DFT results

r²SCAN+rVV10 predicts that wurtzite AlN with B on 16.7% of the cation sites ((0001) film at +1% biaxial strain, one quasi-random Al40B8N48 cell) (remark: the same calculation in HSE06 missed its lab check) has a calculated energy band gap (counting any defect levels) of 4.82 eV.
HSE06 on r²SCAN+rVV10 geometries predicts that vacancy-compensated Al-doped Hf0.5Zr0.5O2 in the antipolar Pbca structure, 6.25% Al on cation sites, 1.56% V_O on O sites (clamped to the polar phase's (001) plane at +3% biaxial strain, in its own lowest orientation, one quasi-random Hf15Zr15Al2O63 cell) (remark: not checked against measurements) has a calculated energy band gap (counting any defect levels) of 5.23 eV.
HSE06 predicts that polar orthorhombic (Pca21) ZrO2 with Ce on 3.12% of the cation sites (stress-free, one quasi-random Zr31CeO64 cell) (remark: not checked against measurements) has a calculated energy band gap (counting any defect levels) of 4.14 eV.
HSE06 on r²SCAN+rVV10 geometries predicts that rutile-phase TiO2 containing 1 Mg in place of Ti and 1 vacant O site per 8 formula units (lowest arrangement found, (001) film at -2% biaxial strain, space group Cm) (remark: not checked against measurements) has a calculated energy band gap of 3.78 eV.
HSE06 on r²SCAN+rVV10 geometries gives Ga-doped rutile TiO2 (3 Ga on Ti sites and 1 on interstitial sites per 12 f.u.) (lowest arrangement found, stress-free, space group P1) (remark: not checked against measurements; the rutile cell can't hold a distortion that may lower it) a calculated energy band gap of 3.75 eV.
HSE06 on r²SCAN+rVV10 geometries predicts that lutetium-doped GaN, hexagonal BN-like polymorph with planarity enforced, 8.33% cation-site doping (clamped to the wurtzite phase's (0001) plane at +2% biaxial strain, one quasi-random Ga44Lu4N48 cell) (remark: this method missed its lab check) has a calculated energy band gap (counting any defect levels) of 2.80 eV.
HSE06 on r²SCAN+rVV10 geometries gives monoclinic (P21/c) ZrO2 with La on 6.25% of the cation sites, Ce on 3.12% of the cation sites and compensating vacancies on 1.56% of the O sites (stress-free, one quasi-random Zr29La2CeO63 cell) (remark: not checked against measurements) a calculated energy band gap (counting any defect levels) of 3.65 eV.
r²SCAN+rVV10 predicts that the (010) 180° DW in polar Pca21-phase HfO2 (with the tetragonal pattern reversed and the polar layers shifted by half a cell, strained across the polar axis by 0% along a and +1.5% along b) (remark: not checked against measurements) has a calculated energy band gap (of a single domain, on the supercell's k-mesh) of 4.96 eV, a calculated energy band gap (with the walls, on the supercell's k-mesh) of 4.30 eV, an upward shift of the valence band top from its single-domain position of 0.45 eV and a ΔE_CBM (vs. single domain) of -0.21 eV.
LDA predicts that aluminum-doped ZrO2, monoclinic P21/c polymorph, 6.25% cation-site substitution, 1.56% of O sites vacant as compensation (clamped to the polar phase's (001) plane at +1% biaxial strain, in its own lowest orientation, one quasi-random Zr30Al2O63 cell) (remark: not checked against measurements) has a calculated energy band gap (counting any defect levels) of 3.61 eV.
HSE06 on r²SCAN+rVV10 geometries predicts that wurtzite GaN with Sc on 50% of the cation sites ((0001) film at +2% biaxial strain, one quasi-random Ga24Sc24N48 cell) (remark: this method missed its lab check) has a calculated energy band gap (counting any defect levels) of 3.44 eV.
HSE06 on r²SCAN+rVV10 geometries gives polar orthorhombic (Pca21) ZrO2 with Y on 3.12% of the cation sites and Nb on 3.12% of the cation sites (stress-free, one quasi-random Zr30YNbO64 cell, lowest unconstrained path found for polarization reversal in 32 formula units) a calculated energy band gap (at the transition state) of 4.92 eV.
HSE06 on r²SCAN+rVV10 geometries predicts that vacancy-compensated Ni-doped ZrO2 in the antipolar Pbca structure, 9.38% Ni on cation sites, 4.69% V_O on O sites (stress-free, one quasi-random Zr29Ni3O61 cell) (remark: not checked against measurements) has a calculated energy band gap (counting any defect levels) of 4.12 eV.
HSE06 gives tetragonal ZrO2 in P42/nmc with La at 6.25% and Ge at 3.12% of the cation sites and O vacancies at 1.56% of the O sites for charge neutrality (stress-free, one quasi-random Zr29La2GeO63 cell) (remark: not checked against measurements; the tetragonal cell is distorted, and is tetragonal only on average) a calculated energy band gap (counting any defect levels) of 5.55 eV.
HSE06 predicts that wurtzite GaN with 8.33% Sb on the cation sublattice (stress-free, one quasi-random Ga44Sb4N48 cell) (remark: this method missed its lab check) has a calculated energy band gap (counting any defect levels) of 1.48 eV.
HSE06 gives Hf0.5Zr0.5O2:Er (Pca2₁, 18.8% cation-site substitution, 4.69% of O sites vacant for charge balance) (stress-free, one quasi-random Hf13Zr13Er6O61 cell) (remark: not checked against measurements; the polar phase is strongly distorted; a more distorted form of the stress-free polar phase is lower; 4f levels left out) a calculated energy band gap (counting any defect levels) of 5.38 eV.
HSE06 on r²SCAN+rVV10 geometries gives ZrO2:Mg (Pca2₁, 3.12% cation-site substitution, 1.56% of O sites vacant for charge balance) ((001) film at +1% biaxial strain, one quasi-random Zr31MgO63 cell) (remark: not checked against measurements) a calculated energy band gap (counting any defect levels) of 5.13 eV.
HSE06 on r²SCAN+rVV10 geometries predicts that HfO2:Er (Pca2₁, 6.25% cation-site substitution, 1.56% of O sites vacant for charge balance) ((111) film at -2% biaxial strain, one quasi-random Hf30Er2O63 cell) (remark: not checked against measurements; 4f levels left out) has a calculated energy band gap (counting any defect levels) of 4.87 eV.
HSE06 on r²SCAN+rVV10 geometries gives antipolar o-ZrO2 (Pbca) (clamped to the polar phase's (111) plane at -1% biaxial strain, in its own lowest orientation) (remark: not checked against measurements) a calculated energy band gap of 5.51 eV.
HSE06 predicts that Pca2₁ HfO2 with 6.25% Sn on the cation sites (stress-free, one quasi-random Hf30Sn2O64 cell) (remark: not checked against measurements) has a calculated energy band gap (counting any defect levels) of 5.62 eV.
HSE06 on r²SCAN+rVV10 geometries gives a van der Waals stack of two identically oriented H-MoTe2 monolayers arranged as AbA BcB (sites lettered from the bottom, anions in capitals) (remark: not checked against measurements) a calculated energy band gap of 1.47 eV.
HSE06 on r²SCAN+rVV10 geometries predicts that strontium-doped Hf0.5Zr0.5O2, monoclinic P21/c polymorph, 6.25% cation-site substitution, 3.12% of O sites vacant as compensation (clamped to the polar phase's (001) plane at -2% biaxial strain, in its own lowest orientation, one quasi-random Hf15Zr15Sr2O62 cell) (remark: not checked against measurements) has a calculated energy band gap (counting any defect levels) of 5.40 eV.
HSE06 on r²SCAN+rVV10 geometries gives anatase TiO2 co-doped with 2 In substituting for Ti and 2 interstitial H per 8 formula units (lowest arrangement found, stress-free, space group P1) (remark: not checked against measurements) a calculated energy band gap of 3.67 eV.
HSE06 on r²SCAN+rVV10 geometries predicts that polar orthorhombic (Pca21) ZrO2 with Sc on 3.12% of the cation sites and Nb on 3.12% of the cation sites (stress-free, one quasi-random Zr30ScNbO64 cell, uniform polarization reversal with the polar and spacer layers swapping roles) (remark: another path to the same state is lower) has a calculated energy band gap (at the transition state) of 5.19 eV.
LDA predicts that yttrium-doped HfO2, monoclinic P21/c polymorph, 6.25% cation-site substitution, 1.56% of O sites vacant as compensation (clamped to the polar phase's (001) plane at +2% biaxial strain, in its own lowest orientation, one quasi-random Hf30Y2O63 cell) (remark: not checked against measurements) has a calculated energy band gap (counting any defect levels) of 3.47 eV.